crystal & symmetry & system & theory & distance between As and its nearest N neighbour [angstrom] & radial force constant of the shortest As–N pair [eV/Å²] & d(As–N) for the 2nd closest N atom [angstrom] & As–N stretching force constant for the 2nd nearest N atom [eV/Å²] & As–N distance (3rd nearest N atom) [angstrom] & As–N stretching force constant for the 3rd nearest N atom [eV/Å²] \\
\hline
wurtzite GaN & P63mc & interstitial As, charge +3 & hybrid DFT (HSE06) & 1.80 & 18.8 & 1.97 & 5.7 & 2.06 & 2.1 \\